Calculated properties

formula; system; theory; remark; adsorption energy relative to the isolated gas-phase atom (positive = exothermic) [eV]
single Re adatom on the Si(111)–CH3 surface at full termination, one CH3 per top Si site; unreacted adsorbed state; rev-vdW-DF2; "the same calculation in r2SCAN+rVV10 missed its lab check; rests on an intact structure that is metastable against reacting with the surface"; 0.14
Sn adatom on bare GaAs(110); unreacted adsorbed state; HSE06+D3(BJ)//r2SCAN+rVV10; the same calculation in r2SCAN+rVV10 missed its lab check; 2.73
Pd/wurtzite ZnO(10-10) (single adatom, bare surface); unreacted adsorbed state; DFT (PBEsol); the same calculation in r2SCAN+rVV10 missed its lab check; 2.07